Calculated properties

[DFT-r2SCAN] Ga3AlSeS5 [Cm, #8]: cell volume per atom = 22.4 Å³ per atom
[r2SCAN+D3(BJ)] Bi2S2Se [R-3m, #166]: me* = 0.20 m_e
[DFT-PBEsol] Na2Li3InO4 [C2]: static dielectric constant κ = 8.9
[GFN1-xTB (tight binding)] Pb2SeTe [Pmm2, #25], +2.4% uniaxial strain parallel to [010]: lowest q = 0 optical phonon frequency ν_opt (minus sign if imaginary) = -80.07 cm⁻¹
[WC] LaTi2Ga2 [I4/mmm]: D(E) averaged from about 0.2 eV below to about 0.2 eV above EF = 1.077 states/eV per atom, spin polarization near the Fermi level = 7.93 %, maximum atom-resolved spin moment = 0.679 μB
[vdW-DF-cx] Sr2SCl2 [R-3m, #166] (remark: without LO-TO splitting): maximum zone-center phonon frequency (no LO-TO splitting) = 239 cm⁻¹
[MACE-MPA-0 (machine-learned potential)] La2Co2RhNi [C2/m, #12]: cell volume per atom = 17.2 Å³ per atom
[PET-OMat-S (machine-learned potential)] B2AlP2As [I-4m2]: shear modulus (VRH average) = 81.85 GPa, polycrystalline Young's modulus (Hill) = 199.2 GPa, single-crystal elastic constant C11 = 227.1 GPa, single-crystal elastic constant C12 = 36.82 GPa, single-crystal elastic constant C13 = 74.12 GPa, single-crystal elastic constant C33 = 236.6 GPa